OH-terminated amorphous InGaZnO$_4$ (6.9 OH nm⁻²), Zn atom (bonded to 2 C, and to O of the surface) of intact adsorbed ZnMe2, coverage 0.86 per nm²
functional: r2SCAN on r2SCAN+rVV10 geometries
remark: one small patch, and a learned potential made the glass; the surface is metastable, as it has a lower form
ground-state partial charge on Zn from Bader analysis: 0.87 e
Zn Bader charge (core-hole state, incl. hole charge): 1.44 e
gain in QTAIM electron population of the adsorbate due to the core hole (exaggerates the charge transfer): 0.14

clean wurtzite ZnO(10-10), surface Zn atom (bonded to 3 O, and to N of the adsorbate; 0.2 Å above the adsorbate-free surface's top heavy atom) beside the adsorbed product of the step SiMe3(NMe2) → SiMe3* + NMe2*, coverage 0.75 per nm²
functional: r2SCAN on r2SCAN+rVV10 geometries
remark: the product may have lower forms
ground-state partial charge on Zn from Bader analysis: 1.24 e
Zn Bader charge (core-hole state, incl. hole charge): 1.76 e